Calculated properties

Cu1 Ga1 Sn1 [Fmmm] was studied in PBEsol, where its longitudinal speed of sound in a polycrystal equals 3.601 km/s, its transverse speed of sound in a polycrystal equals 1.433 km/s and its elastic Debye temperature equals 185.6 K.